Task: estimate the r²SCAN+D3(BJ)-ATM result for ZnCd₂SeTe₂(100) [Cmc2₁, No. 36] (film thickness 6.6 Å).
Answer: EA 3.6 eV

Q: What does HISS+SOC give for Sr₂Ca₂SbBiO(100) [I4mm, No. 107] (film thickness 4.8 Å)?
A: The EA is 2.3 eV.